{"compound": "hexagonal Ti₄GaSn", "space_group": "No. 187", "method": "PET-MAD-S 1.6 (machine-learned potential)", "K0 [GPa]": 116}
{"compound": "rhombohedral RaMoF₆", "space_group": "No. 166", "system": "biaxially strained by -1% in the (112̄0) plane", "method": "mBEEF", "maximum local spin moment [μB]": 1.732}
{"compound": "Sc6WO12", "space_group": "R-3", "system": "-2% uniaxial strain along [1-100]", "method": "TASK", "computed VBM–CBM gap [eV]": 4.17}
{"compound": "trigonal NbZrSTe₃", "space_group": "No. 156", "method": "PBEsol", "density of electronic states g(E) within roughly 0.2 eV on either side of the Fermi level [states/eV per atom]": 0.742}
{"compound": "orthorhombic V₅CuC₂", "space_group": "No. 71", "method": "PET-MAD-S 1.6 (machine-learned potential)", "K0 [GPa]": 205}
{"compound": "rhombohedral CrCoF₆", "space_group": "No. 148", "method": "r2SCAN", "mean atomic volume [Å³ per atom]": 11.6}
{"compound": "monoclinic Mg₃LuSc₂N₃O₃", "space_group": "No. 12", "method": "SevenNet-0 (machine-learned potential)", "Voigt–Reuss–Hill shear modulus [GPa]": 88.09, "VRH-averaged elastic modulus E [GPa]": 224.0, "isotropic Poisson ratio (VRH)": 0.272, "longitudinal sound velocity vl (polycrystalline) [km s⁻¹]": 7.330, "polycrystalline transverse sound velocity [km s⁻¹]": 4.104, "Debye temperature from elastic constants [K]": 605.7}
{"compound": "orthorhombic CaLaIrNi", "space_group": "No. 38", "method": "PBEsol+DMFT", "maximum PM-phase persistent d-shell moment [μB]": 0.093, "largest instantaneous d-shell moment m_inst [μB]": 0.965, "quasiparticle mass enhancement 1/Z": 1.205}
{"compound": "monoclinic InBiS₂", "space_group": "No. 15", "method": "MACE-MPA-0 (machine-learned potential)", "Voigt–Reuss–Hill shear modulus [GPa]": 21.41, "VRH-averaged elastic modulus E [GPa]": 57.48, "isotropic Poisson ratio (VRH)": 0.343, "longitudinal sound velocity vl (polycrystalline) [km s⁻¹]": 3.796, "polycrystalline transverse sound velocity [km s⁻¹]": 1.857, "Debye temperature from elastic constants [K]": 209.8}
{"compound": "trigonal BaSrZn₂Sn₂", "space_group": "No. 164", "system": "biaxially strained by -1.6% in the (0001) plane", "method": "PBEsol", "density of electronic states g(E) within roughly 0.2 eV on either side of the Fermi level [states/eV per atom]": 0.286, "strain energy per atom [meV per atom]": 4.126, "⟨σ∥⟩ (tension positive) [GPa]": -1.417}
{"compound": "Mn2Fe5Pd", "space_group": "Imm2", "method": "HSE06", "remark": "not the ground state; doubtful: it includes the strain energy of another functional's geometry", "formation energy [eV/atom]": 0.82}
{"compound": "trigonal NiSn₄", "space_group": "No. 152", "system": "constrained to the IrSn₄ lattice", "method": "BEEF-vdW", "computed VBM–CBM gap [eV]": 0.00}